With PBE0, we obtain for KZrF5 [P21/c, No. 14] a calculated E_gap of 9.11 eV.
With HSE06, we obtain for Cu2HgSiTe2Se2 [C2] a calculated E_gap of 0.80 eV.
With r²SCAN, we obtain for La3Zn4Ge4 [Immm] a calculated E_gap of 0.00 eV.
Calculations on AcN [Fm-3m, No. 225] with HSE06 yield a calculated E_gap of 0.50 eV.
With HSE06, we obtain for Pr3GaSe2 [C2/m, No. 12] (remark: 4f levels left out) a calculated E_gap of 0.00 eV.
Calculations on Mg2VF6 [P42/mnm, No. 136] with r2SCAN+U yield a calculated E_gap of 2.87 eV.
Calculations on Al3BN4 [Cm, No. 8] with r2SCAN+rVV10 yield a calculated E_gap of 4.50 eV.
With HSE06, we obtain for alpha-Bi2O3 [P21/c, No. 14] a calculated E_gap of 3.26 eV. Experimentally, it has a band gap of 2.8 eV (approximate).
Calculations on LuAl3C3 [Pbca, No. 61] with HSE06 yield a calculated E_gap of 0.74 eV.
With HSE06, we obtain for Y2(CN2)3 [R-3c, No. 167] a calculated E_gap of 5.23 eV.
With HSE06, we obtain for SrLaMgTaO6 [P21, No. 4] a calculated E_gap of 5.94 eV.
With r²SCAN, we obtain for ordered Hf1.5Ti0.5N [C2/m, No. 12] a calculated E_gap of 0.00 eV.
With HSE06+D3, we obtain for Bi4Te [P-3m1, No. 164] a calculated E_gap of 0.00 eV.
Calculations on Dy3SbO3 [C2/m] with r2SCAN0 (remark: 4f levels left out) yield a calculated E_gap of 1.77 eV.
With HSE06, we obtain for Ag2AlBS4 [I-4] a calculated E_gap of 3.28 eV.
With HSE06+D3, we obtain for CuIn3Sb2Te2 [P-4m2, No. 115] a calculated E_gap of 0.72 eV.
With r²SCAN, we obtain for Co2Si3 [Pcca] a calculated E_gap of 0.00 eV.
Calculations on K2AsS3 [C2/m, No. 12] with an optimally tuned hybrid with spin-orbit coupling yield a calculated E_gap of 4.12 eV.
With r²SCAN, we obtain for TiWRe [P4mm, No. 99] a calculated E_gap of 0.00 eV.
Calculations on ScTiN2 [I41/amd, No. 141] with r²SCAN yield a calculated E_gap of 0.00 eV.
With DD-RSH-CAM with spin-orbit coupling, we obtain for Ra2Y2O5 [Pbam, No. 55] a calculated E_gap of 5.31 eV.
With HSE06, we obtain for CdSO4 [Cmcm, No. 63] a calculated E_gap of 4.99 eV.
Calculations on CrGeO4 [Cmmm, No. 65] with HSE06 yield a calculated E_gap of 1.74 eV.
Calculations on CaMg4Ir [Pmma, No. 51] with GGA-PBEsol yield a calculated E_gap of 0.00 eV.
Calculations on BaZnSiO4 [P63] with r2SCAN+rVV10 yield a calculated E_gap of 4.23 eV.
Calculations on MgZn2Te3 [Cc, No. 9] with DD-RSH-CAM with spin-orbit coupling yield a calculated E_gap of 2.76 eV.
With DD-RSH-CAM, we obtain for K2S5 [P212121, No. 19] a calculated E_gap of 3.60 eV.
With HSE06, we obtain for ZnIn2SeS3 [P2/m, No. 10] a calculated E_gap of 2.14 eV.
Calculations on LiLa2FeO6 [R-3] with HSE06 yield a calculated E_gap of 2.75 eV.
Calculations on B1 BeTe with HSE06 yield a calculated E_gap of 0.00 eV. In the lab, BeTe (zinc blende, F-43m) shows a band gap of 2.8 eV (300 K, indirect, optical reflection).
Calculations on Cd5OS4 [I-4m2, No. 119] with G0W0 with spin-orbit coupling yield a calculated E_gap of 1.89 eV.
Calculations on Y5HgTe4 [I4/m] with r2SCAN+rVV10 yield a calculated E_gap of 0.00 eV.